Computed values

Pd5In3 (space group Pbam), r2SCAN structure, axes c < a < b
functional: PBEsol + Boltzmann transport with a constant relaxation time
remark: the same calculation in r2SCAN missed its lab check on Hall coefficients for a constant mean free path; the mean Hall coefficient's sign depends on the scattering that is assumed
ordinary weak-field Hall coefficient at 295 K (negative if electron-like) (field along a): 0.103 ×10⁻¹⁰ m³/C
ordinary weak-field Hall coefficient at 295 K (negative if electron-like) (field along b): -0.077 ×10⁻¹⁰ m³/C
ordinary weak-field Hall coefficient at 295 K (negative if electron-like) (field along c): 1.03 ×10⁻¹⁰ m³/C
ordinary weak-field Hall coefficient at 295 K (negative if electron-like) (averaged over directions): 0.353 ×10⁻¹⁰ m³/C

Na3Cu4S4 (space group Pbam), structure optimized with r2SCAN, axes chosen so that b > a > c
functional: LAK + Boltzmann transport with a constant relaxation time
remark: the same calculation in r2SCAN missed its lab check on Hall coefficients for a constant mean free path; the mean Hall coefficient's sign depends on the scattering that is assumed; so anisotropic that a polycrystal's value can lie far from the mean; numerically unsure, as it hardly conducts in one direction
ordinary weak-field Hall coefficient at 295 K (negative if electron-like) (field along a): -0.154 ×10⁻¹⁰ m³/C
ordinary weak-field Hall coefficient at 295 K (negative if electron-like) (field along b): -4.61 ×10⁻¹⁰ m³/C
ordinary weak-field Hall coefficient at 295 K (negative if electron-like) (field along c): 51.8 ×10⁻¹⁰ m³/C
ordinary weak-field Hall coefficient at 295 K (negative if electron-like) (averaged over directions): 15.7 ×10⁻¹⁰ m³/C

HfRuSb (space group F-43m)
functional: RPBE + Boltzmann transport with electron-phonon scattering
remark: the same calculation in r2SCAN missed its lab check on Hall coefficients for a constant mean free path
ordinary weak-field Hall coefficient at 295 K (negative if electron-like): 2.59 ×10⁻¹⁰ m³/C
phonon-limited Hall mobility at 295 K: 4.9 cm²/(V s)

PtPb3Bi (space group P42/mnm), at the r2SCAN equilibrium geometry
functional: LAK + Boltzmann transport with a constant relaxation time
remark: the same calculation in r2SCAN missed its lab check on Hall coefficients for a constant mean free path; without dispersion, so weakly bound layers or chains may lie too far apart; the mean Hall coefficient's sign depends on the scattering that is assumed
ordinary weak-field Hall coefficient at 295 K (negative if electron-like) (field along a): -1.37 ×10⁻¹⁰ m³/C
ordinary weak-field Hall coefficient at 295 K (negative if electron-like) (field along c): -2.17 ×10⁻¹⁰ m³/C
ordinary weak-field Hall coefficient at 295 K (negative if electron-like) (averaged over directions): -1.64 ×10⁻¹⁰ m³/C

PtTe (space group R-3m)
functional: PBEsol + Boltzmann transport with electron-phonon scattering
remark: the same calculation in r2SCAN missed its lab check on Hall coefficients for a constant mean free path; without dispersion, so weakly bound layers or chains may lie too far apart
ordinary weak-field Hall coefficient at 295 K (negative if electron-like) (field along a): 1.67 ×10⁻¹⁰ m³/C
ordinary weak-field Hall coefficient at 295 K (negative if electron-like) (field along c): 2.05 ×10⁻¹⁰ m³/C
ordinary weak-field Hall coefficient at 295 K (negative if electron-like) (averaged over directions): 1.79 ×10⁻¹⁰ m³/C
phonon-limited Hall mobility at 295 K (from the means over directions): 15 cm²/(V s)

HfRhSn (space group P-62c), r2SCAN structure
functional: r2SCAN + Boltzmann transport with a constant mean free path
remark: this method missed its lab check; so anisotropic that a polycrystal's value can lie far from the mean
ordinary weak-field Hall coefficient at 295 K (negative if electron-like) (field along a): -4.29 ×10⁻¹⁰ m³/C
ordinary weak-field Hall coefficient at 295 K (negative if electron-like) (field along c): -31.6 ×10⁻¹⁰ m³/C
ordinary weak-field Hall coefficient at 295 K (negative if electron-like) (averaged over directions): -13.4 ×10⁻¹⁰ m³/C

LiRhIn2 (space group Fm-3m), at the r2SCAN equilibrium geometry
functional: LAK + Boltzmann transport with a constant relaxation time
remark: the same calculation in r2SCAN missed its lab check on Hall coefficients for a constant mean free path
ordinary weak-field Hall coefficient at 295 K (negative if electron-like): 1.10 ×10⁻¹⁰ m³/C

Pd7P3 (space group R-3), at the r2SCAN equilibrium geometry
functional: r2SCAN with spin–orbit coupling + Boltzmann transport with a constant relaxation time
remark: the same calculation in r2SCAN missed its lab check on Hall coefficients for a constant mean free path; the mean Hall coefficient's sign depends on the scattering that is assumed
ordinary weak-field Hall coefficient at 295 K (negative if electron-like) (field along a): -6.03 ×10⁻¹⁰ m³/C
ordinary weak-field Hall coefficient at 295 K (negative if electron-like) (field along c): -3.56 ×10⁻¹⁰ m³/C
ordinary weak-field Hall coefficient at 295 K (negative if electron-like) (averaged over directions): -5.21 ×10⁻¹⁰ m³/C

Cu3Au-type ScIr3
functional: PBEsol + Boltzmann transport with electron-phonon scattering
remark: the same calculation in r2SCAN missed its lab check on Hall coefficients for a constant mean free path
ordinary weak-field Hall coefficient at 295 K (negative if electron-like): 1.38 ×10⁻¹⁰ m³/C
phonon-limited Hall mobility at 295 K: 7.4 cm²/(V s)

ZrNi2 (space group Fd-3m), r2SCAN structure
functional: LAK + Boltzmann transport with a constant mean free path
remark: the same calculation in r2SCAN missed its lab check; the lattice has imaginary phonons at 295 K in one or more functionals; the mean Hall coefficient's sign depends on the scattering that is assumed
ordinary weak-field Hall coefficient at 295 K (negative if electron-like): 0.751 ×10⁻¹⁰ m³/C

Ta5Ge3 (space group I4/mcm), at the r2SCAN equilibrium geometry
functional: r2SCAN with spin–orbit coupling + Boltzmann transport with a constant relaxation time
remark: the same calculation in r2SCAN missed its lab check on Hall coefficients for a constant mean free path; the mean Hall coefficient's sign depends on the scattering that is assumed
ordinary weak-field Hall coefficient at 295 K (negative if electron-like) (field along a): -24.9 ×10⁻¹⁰ m³/C
ordinary weak-field Hall coefficient at 295 K (negative if electron-like) (field along c): -9.25 ×10⁻¹⁰ m³/C
ordinary weak-field Hall coefficient at 295 K (negative if electron-like) (averaged over directions): -19.7 ×10⁻¹⁰ m³/C

NbNiP2 (space group Pnma), r2SCAN-optimized geometry with lattice parameters b < a < c
functional: r2SCAN + Boltzmann transport with a constant relaxation time
remark: this method missed its lab check on Hall coefficients for a constant mean free path
ordinary weak-field Hall coefficient at 295 K (negative if electron-like) (field along a): 12.5 ×10⁻¹⁰ m³/C
ordinary weak-field Hall coefficient at 295 K (negative if electron-like) (field along b): 2.18 ×10⁻¹⁰ m³/C
ordinary weak-field Hall coefficient at 295 K (negative if electron-like) (field along c): 1.06 ×10⁻¹⁰ m³/C
ordinary weak-field Hall coefficient at 295 K (negative if electron-like) (averaged over directions): 5.24 ×10⁻¹⁰ m³/C

AlB2-type CaGa2, at the r2SCAN equilibrium geometry
functional: LAK + Boltzmann transport with a constant relaxation time
remark: the same calculation in r2SCAN missed its lab check on Hall coefficients for a constant mean free path; the lattice has imaginary phonons at 295 K in one or more functionals; a component's sign depends on the scattering that is assumed
ordinary weak-field Hall coefficient at 295 K (negative if electron-like) (field along a): -1.34 ×10⁻¹⁰ m³/C
ordinary weak-field Hall coefficient at 295 K (negative if electron-like) (field along c): 12.9 ×10⁻¹⁰ m³/C
ordinary weak-field Hall coefficient at 295 K (negative if electron-like) (averaged over directions): 3.41 ×10⁻¹⁰ m³/C

Ni2VAl (space group Fm-3m), at the r2SCAN equilibrium geometry
functional: HSE06 + Boltzmann transport with a constant mean free path
remark: the same calculation in r2SCAN missed its lab check; the lattice has imaginary phonons at 295 K in one or more functionals
ordinary weak-field Hall coefficient at 295 K (negative if electron-like): 2.79 ×10⁻¹⁰ m³/C

Hf3Cu4Si4 (space group Immm), r2SCAN-relaxed structure, a < b < c
functional: PBEsol + Boltzmann transport with a constant relaxation time
remark: the same calculation in r2SCAN missed its lab check on Hall coefficients for a constant mean free path
ordinary weak-field Hall coefficient at 295 K (negative if electron-like) (field along a): -0.237 ×10⁻¹⁰ m³/C
ordinary weak-field Hall coefficient at 295 K (negative if electron-like) (field along b): 3.48 ×10⁻¹⁰ m³/C
ordinary weak-field Hall coefficient at 295 K (negative if electron-like) (field along c): 7.44 ×10⁻¹⁰ m³/C
ordinary weak-field Hall coefficient at 295 K (negative if electron-like) (averaged over directions): 3.56 ×10⁻¹⁰ m³/C

RhGe (space group Pnma), r2SCAN structure, axes b < a < c
functional: r2SCAN with spin–orbit coupling + Boltzmann transport with a constant mean free path
remark: the same calculation in r2SCAN missed its lab check; a component's sign depends on the scattering that is assumed; so anisotropic that a polycrystal's value can lie far from the mean
ordinary weak-field Hall coefficient at 295 K (negative if electron-like) (field along a): 4.22 ×10⁻¹⁰ m³/C
ordinary weak-field Hall coefficient at 295 K (negative if electron-like) (field along b): -1.99 ×10⁻¹⁰ m³/C
ordinary weak-field Hall coefficient at 295 K (negative if electron-like) (field along c): 4.83 ×10⁻¹⁰ m³/C
ordinary weak-field Hall coefficient at 295 K (negative if electron-like) (averaged over directions): 2.35 ×10⁻¹⁰ m³/C

L12 LaTl3, at the r2SCAN equilibrium geometry
functional: HSE06 + Boltzmann transport with a constant mean free path
remark: the same calculation in r2SCAN missed its lab check; the mean Hall coefficient's sign depends on the scattering that is assumed
ordinary weak-field Hall coefficient at 295 K (negative if electron-like): 1.62 ×10⁻¹⁰ m³/C

KAu4In2 (space group I4/mcm), at the r2SCAN equilibrium geometry
functional: HSE06 + Boltzmann transport with a constant relaxation time
remark: the same calculation in r2SCAN missed its lab check on Hall coefficients for a constant mean free path; so anisotropic that a polycrystal's value can lie far from the mean
ordinary weak-field Hall coefficient at 295 K (negative if electron-like) (field along a): -1.36 ×10⁻¹⁰ m³/C
ordinary weak-field Hall coefficient at 295 K (negative if electron-like) (field along c): 8.00 ×10⁻¹⁰ m³/C
ordinary weak-field Hall coefficient at 295 K (negative if electron-like) (averaged over directions): 1.76 ×10⁻¹⁰ m³/C

YCoGa5 (space group P4/mmm), at the r2SCAN equilibrium geometry
functional: HSE06 + Boltzmann transport with a constant mean free path
remark: the same calculation in r2SCAN missed its lab check; the mean Hall coefficient's sign depends on the scattering that is assumed
ordinary weak-field Hall coefficient at 295 K (negative if electron-like) (field along a): 1.99 ×10⁻¹⁰ m³/C
ordinary weak-field Hall coefficient at 295 K (negative if electron-like) (field along c): -2.16 ×10⁻¹⁰ m³/C
ordinary weak-field Hall coefficient at 295 K (negative if electron-like) (averaged over directions): 0.609 ×10⁻¹⁰ m³/C

BaCu8P4 (space group I4/m), at the r2SCAN equilibrium geometry
functional: r2SCAN + Boltzmann transport with a constant mean free path
remark: this method missed its lab check; so anisotropic that a polycrystal's value can lie far from the mean
ordinary weak-field Hall coefficient at 295 K (negative if electron-like) (field along a): 4.12 ×10⁻¹⁰ m³/C
ordinary weak-field Hall coefficient at 295 K (negative if electron-like) (field along c): 2.64 ×10⁻¹⁰ m³/C
ordinary weak-field Hall coefficient at 295 K (negative if electron-like) (averaged over directions): 3.62 ×10⁻¹⁰ m³/C

YMgAl (space group P-62m), at the r2SCAN equilibrium geometry
functional: PBEsol + Boltzmann transport with a constant mean free path
remark: the same calculation in r2SCAN missed its lab check; the mean Hall coefficient's sign depends on the scattering that is assumed; so anisotropic that a polycrystal's value can lie far from the mean
ordinary weak-field Hall coefficient at 295 K (negative if electron-like) (field along a): -38.5 ×10⁻¹⁰ m³/C
ordinary weak-field Hall coefficient at 295 K (negative if electron-like) (field along c): -18.1 ×10⁻¹⁰ m³/C
ordinary weak-field Hall coefficient at 295 K (negative if electron-like) (averaged over directions): -31.7 ×10⁻¹⁰ m³/C

Lu4C7 (space group P21/c), r2SCAN structure, axes a < c < b
functional: LAK + Boltzmann transport with a constant relaxation time
remark: the same calculation in r2SCAN missed its lab check on Hall coefficients for a constant mean free path; its Fermi surface is small, so slight doping could change this greatly; it has a gap, or nearly one, in some functional, so may be no metal; the mean Hall coefficient's sign depends on the scattering that is assumed; so anisotropic that a polycrystal's value can lie far from the mean
ordinary weak-field Hall coefficient at 295 K (negative if electron-like) (averaged over directions): -135 ×10⁻¹⁰ m³/C

Zr2NiAs2 (space group P63/mmc), at the r2SCAN equilibrium geometry
functional: HSE06 + Boltzmann transport with a constant relaxation time
remark: the same calculation in r2SCAN missed its lab check on Hall coefficients for a constant mean free path
ordinary weak-field Hall coefficient at 295 K (negative if electron-like) (field along a): -38.4 ×10⁻¹⁰ m³/C
ordinary weak-field Hall coefficient at 295 K (negative if electron-like) (field along c): -28.5 ×10⁻¹⁰ m³/C
ordinary weak-field Hall coefficient at 295 K (negative if electron-like) (averaged over directions): -35.1 ×10⁻¹⁰ m³/C

V3CAs (space group Cmcm), r2SCAN structure, axes a < c < b
functional: HSE06 + Boltzmann transport with a constant mean free path
remark: the same calculation in r2SCAN missed its lab check
ordinary weak-field Hall coefficient at 295 K (negative if electron-like) (field along a): -2.17 ×10⁻¹⁰ m³/C
ordinary weak-field Hall coefficient at 295 K (negative if electron-like) (field along b): -0.847 ×10⁻¹⁰ m³/C
ordinary weak-field Hall coefficient at 295 K (negative if electron-like) (field along c): -2.27 ×10⁻¹⁰ m³/C
ordinary weak-field Hall coefficient at 295 K (negative if electron-like) (averaged over directions): -1.76 ×10⁻¹⁰ m³/C

Cr3Si-type Mo3Sn, at the r2SCAN equilibrium geometry
functional: HSE06 + Boltzmann transport with a constant mean free path
remark: the same calculation in r2SCAN missed its lab check; the mean Hall coefficient's sign depends on the scattering that is assumed
ordinary weak-field Hall coefficient at 295 K (negative if electron-like): 0.031 ×10⁻¹⁰ m³/C

orthorhombic PtSi (space group Pnma), r2SCAN structure, axes b < a < c
functional: LAK + Boltzmann transport with a constant relaxation time
remark: the same calculation in r2SCAN missed its lab check on Hall coefficients for a constant mean free path; the lattice has imaginary phonons at 295 K in one or more functionals; the mean Hall coefficient's sign depends on the scattering that is assumed
ordinary weak-field Hall coefficient at 295 K (negative if electron-like) (field along a): 2.37 ×10⁻¹⁰ m³/C
ordinary weak-field Hall coefficient at 295 K (negative if electron-like) (field along b): -3.83 ×10⁻¹⁰ m³/C
ordinary weak-field Hall coefficient at 295 K (negative if electron-like) (field along c): 2.89 ×10⁻¹⁰ m³/C
ordinary weak-field Hall coefficient at 295 K (negative if electron-like) (averaged over directions): 0.476 ×10⁻¹⁰ m³/C

LaPt (space group Cmcm), r2SCAN structure, axes a < c < b
functional: LAK + Boltzmann transport with a constant relaxation time
remark: the same calculation in r2SCAN missed its lab check on Hall coefficients for a constant mean free path
ordinary weak-field Hall coefficient at 295 K (negative if electron-like) (field along a): -1.11 ×10⁻¹⁰ m³/C
ordinary weak-field Hall coefficient at 295 K (negative if electron-like) (field along b): -1.11 ×10⁻¹⁰ m³/C
ordinary weak-field Hall coefficient at 295 K (negative if electron-like) (field along c): -0.321 ×10⁻¹⁰ m³/C
ordinary weak-field Hall coefficient at 295 K (negative if electron-like) (averaged over directions): -0.846 ×10⁻¹⁰ m³/C

6R-CaSi2 (space group R-3m), r2SCAN structure
functional: r2SCAN + Boltzmann transport with a constant relaxation time
remark: this method missed its lab check on Hall coefficients for a constant mean free path; so anisotropic that a polycrystal's value can lie far from the mean
ordinary weak-field Hall coefficient at 295 K (negative if electron-like) (field along a): 11.3 ×10⁻¹⁰ m³/C
ordinary weak-field Hall coefficient at 295 K (negative if electron-like) (field along c): -10.3 ×10⁻¹⁰ m³/C
ordinary weak-field Hall coefficient at 295 K (negative if electron-like) (averaged over directions): 4.11 ×10⁻¹⁰ m³/C

C15 LaNi2, at the r2SCAN equilibrium geometry
functional: r2SCAN with spin–orbit coupling + Boltzmann transport with a constant mean free path
remark: the same calculation in r2SCAN missed its lab check
ordinary weak-field Hall coefficient at 295 K (negative if electron-like): 2.80 ×10⁻¹⁰ m³/C

TaNiB (space group Cmcm), structure optimized with r2SCAN, axes chosen so that b > a > c
functional: r2SCAN with spin–orbit coupling + Boltzmann transport with a constant relaxation time
remark: the same calculation in r2SCAN missed its lab check on Hall coefficients for a constant mean free path; a component's sign depends on the scattering that is assumed; so anisotropic that a polycrystal's value can lie far from the mean
ordinary weak-field Hall coefficient at 295 K (negative if electron-like) (field along a): 4.99 ×10⁻¹⁰ m³/C
ordinary weak-field Hall coefficient at 295 K (negative if electron-like) (field along b): -0.452 ×10⁻¹⁰ m³/C
ordinary weak-field Hall coefficient at 295 K (negative if electron-like) (field along c): 1.24 ×10⁻¹⁰ m³/C
ordinary weak-field Hall coefficient at 295 K (negative if electron-like) (averaged over directions): 1.92 ×10⁻¹⁰ m³/C

LiTl (space group Pm-3m), at the r2SCAN equilibrium geometry
functional: r2SCAN with spin–orbit coupling + Boltzmann transport with a constant relaxation time
remark: the same calculation in r2SCAN missed its lab check on Hall coefficients for a constant mean free path
ordinary weak-field Hall coefficient at 295 K (negative if electron-like): -0.377 ×10⁻¹⁰ m³/C

BaCu2P4 (space group Fddd), r2SCAN-relaxed structure, a < b < c
functional: r2SCAN with spin–orbit coupling + Boltzmann transport with a constant relaxation time
remark: the same calculation in r2SCAN missed its lab check on Hall coefficients for a constant mean free path
ordinary weak-field Hall coefficient at 295 K (negative if electron-like) (field along a): -13.0 ×10⁻¹⁰ m³/C
ordinary weak-field Hall coefficient at 295 K (negative if electron-like) (field along b): 8.61 ×10⁻¹⁰ m³/C
ordinary weak-field Hall coefficient at 295 K (negative if electron-like) (field along c): 4.55 ×10⁻¹⁰ m³/C
ordinary weak-field Hall coefficient at 295 K (negative if electron-like) (averaged over directions): 0.053 ×10⁻¹⁰ m³/C